| Compound | Method | Remark | Nitride etch rate via the additive pathway normalized to the total nitride etch rate | log10 of the nitride etch rate in nm/min | Common logarithm of the selectivity for the nitride |
|---|---|---|---|---|---|
| HF/HCOOH at 175 °C and 3000 Pa | B3LYP-D3(BJ) saddle energies with OrbMol vibrations in Eyring rates | the pressure is the additive's, beside 1,000 Pa of HF | 0.99 | -1.04 | 6.07 |